First-principles data

At the r2SCAN+rVV10 level, Al(NMe2)3 adsorbed on bare Ge(100), with buckled dimers (p(2×2)) (coverage 0.78 × 10¹⁴ cm⁻², molecular state) shows a shortest adsorbate–surface Al–Ge distance of 2.45 Å, a shortest adsorbate–surface N–Ge distance of 2.06 Å, a largest Al-N bond length change upon adsorption of 0.247 Å and a largest C-N bond length change upon adsorption of 0.040 Å.